At the DFT-r2SCAN level, Ti3CoAl3Si2 (space group P-62m) shows a Fermi-level DOS projected onto Ti 3d orbitals (per eV per Ti atom) of 1.10, a Fermi-level DOS projected onto Co 3d orbitals (per eV per Co atom) of 0.54, a Fermi-level DOS projected onto Al 3p orbitals (per eV per Al atom) of 0.13 and a Fermi-level DOS projected onto Si 3p orbitals (per eV per Si atom) of 0.068.

According to DFT-r2SCAN, tetragonal SrMn₂Si₂ (space group I4/mmm) has a Fermi-level DOS projected onto Sr 4d orbitals (per eV per Sr atom) of 0.15, a Fermi-level DOS projected onto Mn 3d orbitals (per eV per Mn atom) of 0.32 and a Fermi-level DOS projected onto Si 3p orbitals (per eV per Si atom) of 0.12.